Simulation summary

Q: What does r2SCAN on HSE06 geometries give for Cl_O-Zr_Al in alpha-aluminium oxide (R3̄c, #167) (charge 0, spin 1, about C1 symmetry, nucleus: Al with 6 O at 1.85 to 2.01 Å, 3.47 Å from the atom with the most spin) (remark: the ground state is unsure)?
A: The ²⁷Al CQ is -6.00 MHz and the N↑ − N↓ in the atom's Voronoi cell is 0.005 electrons.

Task: estimate the r2SCAN on HSE06 geometries result for Mg_Al-S_N in AlN (aluminium nitride) (charge +1, spin 1/2, about Cs symmetry, nucleus: Al with 4 N at 1.86 to 1.96 Å, 1.96 Å from the atom with the most spin).
Answer: ²⁷Al CQ 9.75 MHz and N↑ − N↓ in the atom's Voronoi cell 0.001 electrons